IrO2 (Pa-3) by r²SCAN -> K_0 321 GPa
Co₃Sb₈Th₄ (P4̄m2, #115) by r2SCAN+rVV10 -> K_0 94 GPa
AuGaZn (F4̄3m, #216) by r²SCAN -> K_0 98 GPa
Al₂Ru (I4/mmm, #139) by r²SCAN -> K_0 185 GPa
Au₆LiMg₈ (R3̄, #148) by r²SCAN -> K_0 68 GPa
CsGeSe₄Sm (P2₁2₁2₁, #19) by r2SCAN+rVV10 -> K_0 23 GPa
FeSb₄ (C2/m, #12) by r²SCAN -> K_0 58 GPa
rhombohedral La₂MnNiO₆ (R3̄, #148) by r²SCAN -> K_0 183 GPa
MnO₆Se₂Sr (P2₁/c, #14) by r2SCAN+U -> K_0 35 GPa
Y3Pd2Si3 (Cmcm) by r²SCAN -> K_0 103 GPa
ZnAlF₅·2H₂O (Imma, #74) by r2SCAN+D4 -> K_0 77 GPa
HgGa4As4S (R3m) by r2SCAN+rVV10 -> K_0 72 GPa
N₅Sc₄Zr (I4/mmm, #139) by r²SCAN -> K_0 225 GPa
AsAuSb (P2₁3, #198) by r2SCAN+rVV10 -> K_0 95 GPa
Cr₂Li₅O₁₀V₃ (P1̄, #2) by r2SCAN+U -> K_0 141 GPa
RbS₄Y₃ (P6₃/mmc, #194) by r²SCAN -> K_0 65 GPa